Li<sub>3</sub>CeS<sub>3</sub> (R-3) was studied in DFT (r2SCAN), where its hole effective mass m<sub>h</sub>* in the (001) plane equals 28 m₀.
Ag<sub>2</sub>AtF·H<sub>2</sub>O (P2<sub>1</sub>) was studied in r2SCAN+rVV10, where its b-axis hole mass m<sub>h</sub>,b equals 0.20 m₀, its m<sub>h</sub> at 3° to [100] equals 2.3 m₀ and its hole effective mass at 3° from the normal to the ab plane equals 8.8 m₀.
Within DFT (r2SCAN), K2Pt(CN)6 (P-31m) is found to have a hole effective mass m<sub>h</sub>* in the (001) plane of 16 m₀ and an effective mass of holes in the c direction of 2.8 m₀.
Cs<sub>3</sub>Mg<sub>2</sub>H<sub>7</sub> (I4/mmm) was studied in DFT (r2SCAN), where its hole effective mass m<sub>h</sub>* in the (001) plane equals 0.89 m₀ and its effective mass of holes in the c direction equals 4.9 m₀.